{"compound": "the aqueous cleavage of the Si-N bond of Si(CH2SiH3)(OH)2-NHSiH3 (a cluster model of SiCN) by two HF", "system": "3 further explicit waters, etchant at 1 mol/L, its parts already together, associative path", "method": "ωB97M-V/SMD//B3LYP-D4", "remark": "this method missed its lab check; ωB97M-V's Si-N barriers are far below those from measured etch rates", "free energy of activation ΔG_act (25 °C, max. rise from reactants or any prior minimum) [kJ/mol]": 40.6, "log10(k_Eyring/s⁻¹) per bond at 25 °C with 1 mol/L pre-associated etchant": 5.7}
{"compound": "substitutional Sb on the Ta site in amorphous Ni50Ta50", "system": "mean over sites", "method": "PBEsol on r²SCAN geometries", "remark": "the same calculation in r2SCAN missed its lab check; a learned potential made the glass; only 2 sites gave a value; sites were chosen for an easy hop of the host's atom", "ΔEa vs Ta self-diffusion, vacancy hop (barrier difference − binding) [eV]": -0.38}
{"compound": "gas-phase HBr activation by RhH(CO)3 through oxidative addition to yield RhH2Br(CO)3", "method": "PBE0-D3(BJ)//ωB97X-D3(BJ)", "remark": "the same calculation in ωB97M-V missed its lab check on transition metals' reaction enthalpies", "enthalpy of reaction at 298 K [kJ/mol]": -55.9}
{"compound": "amorphous mixed oxide of indium, gallium and zinc in the atomic proportions 1:3:6", "system": "O atom (neighbours Zn at 1.95 Å (which has 4 O), In at 2.11 Å (6 O), In at 2.13 Å (5 O)), defect-free, quenched sample 7, 1 eV broadening, energy scale calibrated to ZnO's measured peak", "method": "LAK with a full core hole on r²SCAN geometries", "remark": "not checked against measurements; a learned potential made the glass", "σ_peak (O K-edge absorption, 1st of 3 peaks) [Mb]": 0.70, "O K-edge XAS intensity at the top of peak 2 of 3 (as a cross section) [Mb]": 0.85, "maximum cross-section of the 3rd of 3 peaks in the O K-edge absorption spectrum [Mb]": 0.40}
{"compound": "amorphous phase of LaAlO3", "system": "reaction Al-O + CH3OH → Al-OCH3 + H-O of one molecule with one Al-O bond, at one 1.81 Å bond picked as typical, with the attacked Al bonded to 4 O, and the leaving O to 2 Al and 2 La at angles of 94°, 97° and 158° to the bond", "method": "r²SCAN on r²SCAN+rVV10 geometries", "remark": "barely checked against measurements; a learned potential made the glass; other bonds change too; probably about 0.2 eV too low, to judge by coupled cluster on molecules; the search is unsure in glasses with a metal; includes the molecule's move from another atom, where it may react more easily; the attacked bond doesn't fully break", "E_act with respect to the molecule's most favorable state next to the bond [eV]": 1.07}
{"compound": "4H-carborundum", "system": "Si-site Be next to Si-site Mg, on the quasi-cubic site of Si and the quasi-cubic site of Si, net spin 0 μB at charge -2 and 1 μB at charge -3, in a metastable form at charge -3", "method": "DFT (r2SCAN)", "remark": "the spin is unsure; the pair isn't bound at some charges", "configuration coordinate displacement ΔQ for the -2/-3 transition [amu^½ Å]": 0.75, "maximum atomic displacement between charge states -2 and -3 [Å]": 0.13}
{"compound": "bare wurtzite ZnO(10-10)", "system": "ordered monolayer of the sulfonic acid C8H18O3S (R-SO3H → RSO3* + H*, R = octyl, H* on a surface anion), 2.39 molecules per nm², 2 per cell", "method": "optB88-vdW on rev-vdW-DF2 geometries", "remark": "this kind of calculation missed its lab check; such changes were mostly too negative", "WF shift vs. uncoated substrate (flat-band vacuum-level step) [eV]": 0.25}
{"compound": "pristine Pd(111)", "system": "Cl atom (in Cl3Si; bonded to Si, and to Pd of the surface) of reacted Si2Cl6 (split into Cl3Si (on Pd), 2 × Cl (on Pd) and ClSi (on Pd)), coverage 0.95 per nm²", "method": "r²SCAN+rVV10", "remark": "other products may be lower", "Cl-Si bond distance [Å]": 2.18, "bond length between adsorbate Cl and surface Pd [Å]": 2.67, "vertical position with respect to the top non-H surface atom prior to adsorption [Å]": 2.6}
{"compound": "titanium(III) nitride", "space_group": "Fm-3m", "system": "Ti-site Ca, rich limits set by the pure elements or spontaneous vacancies, ignoring other compounds", "method": "DFT (r2SCAN)", "remark": "not checked against measurements", "solution energy of Ca under Ti-rich conditions, relative to bulk Ca [eV]": 1.33, "solution energy of Ca under N-rich conditions, relative to bulk Ca [eV]": -0.89}
{"compound": "hydroxyl-terminated α-Al2O3(0001) at a bridging OH coverage of 15.3 nm⁻²", "system": "C atom (in a molecule with no bond to the surface; bonded to 2 H, O and C) of intact adsorbed BuOH, coverage 0.73 per nm²", "method": "PBEsol ΔSCF on r²SCAN+rVV10 geometries", "EB(C 1s) (adsorbate-free surface E_vac = 0, calibrated to one experimental line) [eV]": 291.01}
{"compound": "the aqueous cleavage of the Ge-O bond of GeF3-OSi(OH)3 (a cluster model of a silicate of Ge) by HCl", "system": "3 further explicit waters, etchant at 1 mol/L, its parts already together, an alternative to the lowest path found, associative path", "method": "ωB97M-V/C-PCM//B3LYP-D4", "remark": "this method missed its lab check; rough, as a constrained structure stands in for a saddle", "free energy of activation ΔG_act (25 °C, max. rise from reactants or any prior minimum) [kJ/mol]": 33.1}
{"compound": "amorphous mixed oxide of indium, gallium and zinc in the atomic proportions 2:1:1", "system": "O atom (bonded to 4 In; 2.73 Å from the defect) at an O vacancy holding two H (charge 0; as two H on metals; the missing O was bonded to 3 In; nearest metals In at 1.9 Å, In at 2.1 Å, In at 2.3 Å, In at 3.1 Å and Ga at 3.4 Å)", "method": "DFT (r2SCAN)", "remark": "such values missed their lab check; a learned potential made the glass; the sign means little, as η is near 1", "C_Q (e²qQ/h) of ¹⁷O [MHz]": 3.11, "asymmetry parameter η of the electric field gradient tensor": 0.93}